First-principles data

crystal, theory, remark, migration barrier of the interstitial N (along [1-10]) [eV], migration barrier of the interstitial N (along [11-2]) [eV]
diffusive transport of nitrogen along the Σ3[1-10](111) symmetric tilt GB in tantalum (bcc), DFT (PBEsol), the same calculation in r2SCAN missed its lab check, 2.46, 2.46